Calculated properties

We ran harmonic transition-state theory on rev-vdW-DF2 on the elementary step MoCl₄* → MoCl₃* + Cl* on Cl-covered Mo(110) with 8.0 preadsorbed Cl atoms per nm² (1.12 nm² cell) (remark: this method missed its lab check on clean surfaces' barriers; the barrier may be far too high, as the path may not begin at the reactant's lowest pose; any barrier to entering the layer is left out; may be too fast, as any rise to the separated fragments isn't counted) and found that its log10 of the reaction probability per collision from the gas (300 °C, if the layer doesn't block it) is -4.5.
We ran harmonic transition-state theory on rev-vdW-DF2 on the reaction RuO2* → RuO* + O* on Ru(0001) precovered with 3.9 CO per nm² (1.02 nm² cell) (remark: this method missed its lab check on clean surfaces' barriers; any barrier to entering the layer is left out) and found that its log10 of the reaction probability per collision from the gas (300 °C, if the layer doesn't block it) is 0.0.